Calculated properties

Si(100)-(2×1) with the dangling bond of each dimer atom saturated by H, band of the C-C stretch of CH3 bonded to C (mixed with the N-C stretch of CH2 bonded to C and N; Si-N stretch of N bonded to two C and Si; the lower in wavenumber of 2 such; one mode per cell) at the reacting site after the step Si-H* + Hf(NEtMe)4 → Si-NEtMe* + HfH(NEtMe)3, cell area 1.2 nm²
functional: r²SCAN+rVV10
remark: not checked against measurements; the product may have lower forms
infrared intensity per cell for polarization perpendicular to the surface: 14 km/mol